With AM05, we obtain for As5 Ga4 In1 in Imm2, #44 (+1% equibiaxial strain in (001)) (remark: doubtful: so small a gap may close between the k-points) a theoretical band gap of 0.04 eV. When Ga0.8In0.2As (alloy, F-43m) is measured, the band gap is 1.13 eV (film, 300 K, direct, epitaxial single crystal on (100) GaAs, n = 1e17 to 1e18 cm-3, electroreflectance).